TiYTa2O8 (C2) / DFT (PBEsol) / average Ti-site bond length (8 nearest neighbors): 2.211 angstrom
Ti₃Hf₂O₁₀ (#12) / DFT (PBEsol) / average Ti-site bond length (8 nearest neighbors): 2.103 angstrom
Ti2SeTe3 (P21/m) / r2SCAN+D3(BJ) / average Ti-site bond length (8 nearest neighbors): 2.938 angstrom